First-principles data

MoWNb2S8 [P3m1] | r2SCAN (remark: doubtful) | D(E) averaged from about 0.4 eV below to about 0.4 eV above EF 0.340 states/eV per atom
BaPbFeBiO6 [F-43m], no spin | PBEsol (remark: doubtful) | D(E) averaged from about 0.4 eV below to about 0.4 eV above EF 0.850 states/eV per atom
CdCuW2O8 [P2] | r2SCAN (remark: doubtful) | D(E) averaged from about 0.4 eV below to about 0.4 eV above EF 0.320 states/eV per atom
Ti2Li3SbO6 [C2/m] | PBE | D(E) averaged from about 0.4 eV below to about 0.4 eV above EF 0.360 states/eV per atom | electron spin polarization in an energy window around EF 91.77 % | highest spin magnetic moment among all atomic sites 0.664 Bohr magnetons
ZrAlPb2 [Pmma] | PBE | D(E) averaged from about 0.4 eV below to about 0.4 eV above EF 0.617 states/eV per atom
ordered Ta0.5Nb0.5N [P-6] | PBEsol | D(E) averaged from about 0.4 eV below to about 0.4 eV above EF 0.137 states/eV per atom
W2TeReO12 [Pmmm] | PBEsol | D(E) averaged from about 0.4 eV below to about 0.4 eV above EF 0.148 states/eV per atom
AlVO3 [R3c], ferromagnetic configuration | PBEsol (remark: doubtful) | D(E) averaged from about 0.4 eV below to about 0.4 eV above EF 0.557 states/eV per atom | electron spin polarization in an energy window around EF 99.99 %